Calculated properties

Formula  Symmetry  Theory  Formation energy [eV per atom]
Zn9GeS10  C2221  r2SCAN  -0.9
Li3I2Br  Cmc21  r2SCAN+rVV10  -1.5
monoclinic MoBi22YAs8Te24  Cm, monoclinic  r2SCAN+rVV10  -0.2
hexagonal Sc4C2SbF2  P63/mmc, hexagonal  r2SCAN  -1.9
hexagonal Nb5Ti4Na2N11  P-6m2, hexagonal  r2SCAN  -1.5
orthorhombic AlZn4CuS6  C222, orthorhombic  HSE06  -1.0
orthorhombic ZnGdCsSe3  Cmcm, orthorhombic  r2SCAN+rVV10  -1.6
monoclinic Y2O5C  C2/c, monoclinic  r2SCAN  -3.1